Computed values

According to rVV10, AuNCO (Cmcm, #63) (remark: without LO-TO splitting) has a maximum zone-center phonon frequency (no LO-TO splitting) of 2146 cm^-1.

At the PBEsol level, Cs2SnHgCl6 (R-3, #148) shows a hole effective mass m_h* harmonically averaged over directions of 0.483 m_e.

At the PBEsol level, Cr3Ru (Immm, #71) shows a v_t (polycrystal) of 3.765 km s⁻¹ and a θ_D from the mean sound velocity of 550.4 K.

At the PBEsol level, MoNi (Pmma, #51) shows a lowest ω_opt(Γ) (< 0 if imaginary) of 75.88 cm^-1.

According to PET-OMat-S (machine-learned potential), V3NbC2N2 (Pmm2, #25) has a heat of formation of -0.7 eV per atom.

According to HSE06, Mg2ZnCd3Se4Te2 (P1) has a theoretical E_gap of 2.1 eV.

According to PET-OMat-S (machine-learned potential), Zn5S3SeTe (R3m) (-1.5% biaxial strain in the (10-10) plane) has a lowest ω_opt(Γ) (< 0 if imaginary) of 32.64 cm^-1.

According to PET-OMat-S (machine-learned potential), Pb6Se5 (C2/m, #12) has a heat of formation of -0.4 eV per atom.

At the HSE06 level, Ba4AsSe2Br (P2/m) shows a theoretical E_gap of 1.1 eV.

At the PET-OMAD-S (machine-learned potential) level, Ga2AlB2Sb5 (R3m) shows an isotropic shear modulus μ (Hill approximation) of 32.19 GPa, a Hill Young's modulus E_H of 82.48 GPa, a C11 of 105.7 GPa, a C12 of 38.29 GPa, a C13 of 36.27 GPa and a C33 of 135.0 GPa.

According to PBEsol, Ta6CN5 (P-31m, #162) has a volume per atom of 10 A^3/atom.

According to HSE12, ScZn2SbSO5 (P1, #1) has a theoretical E_gap of 3.4 eV.